Simulation summary

[SevenNet-0 (machine-learned potential)] CaSn2 (R-3m): volume = 31.5 Å^3/atom
[HSE06] MgHg2Zn2Te5 (R3m): volume = 32.4 Å^3/atom
[PBEsol] VCr2Rh5 (I4/mmm): volume = 13.0 Å^3/atom
[r²SCAN] Ti4AlN2O (Amm2): volume = 11.4 Å^3/atom